Calculated properties

monoclinic Sr3YFe2O8 (Cm) was studied in r2SCAN+U, where its nearest neighbours (Fe–O) equals 1.86 Å, its nearest neighbours (Y–O) equals 2.16 Å and its nearest neighbours (Sr–O) equals 2.39 Å.